Computed values

amorphous Si89Mg11 oxide
functional: a learned potential
density: 2.237 g/cm³
number density: 67.23 atoms/nm³
mean coordination of the cations: 4.044

amorphous Hf52Ti37Ta11 oxide
functional: r2SCAN with HSE06's shift
remark: a learned potential made the glass
calculated Tauc gap: 4.24 eV
refractive index at 633 nm: 2.206

amorphous Ga11Ge31Se58
functional: r2SCAN with HSE06's shift
remark: a learned potential made the glass
refractive index at 1550 nm: 2.860

amorphous (SiO2)0.936(B2O3)0.064
functional: r2SCAN with HSE06's shift
remark: a learned potential made the glass
calculated Tauc gap: 8.32 eV
refractive index at 633 nm: 1.445

amorphous Si0.93Al0.07O1.108N0.571
functional: r2SCAN+rVV10
remark: a learned potential made the glass
density: 2.589 g/cm³
Young's modulus: 130 GPa
mean coordination of the cations: 3.96
mean bond length: 1.681 Å
formation energy: -2.22 eV/atom

amorphous Ge32As28Se22S18
functional: r2SCAN with HSE06's shift
remark: a learned potential made the glass; this method failed a lab check: Tauc gap, between like materials
calculated Tauc gap: 1.08 eV

amorphous (HfO2)0.358(Ta2O5)0.179(ZrO2)0.318(La2O3)0.146
functional: r2SCAN with HSE06's shift
remark: a learned potential made the glass
calculated Tauc gap: 5.00 eV
refractive index at 633 nm: 2.106

amorphous Hf0.82La0.1Y0.08O1.12N0.527
functional: r2SCAN with HSE06's shift
remark: a learned potential made the glass
calculated Tauc gap: 3.67 eV
refractive index at 633 nm: 2.307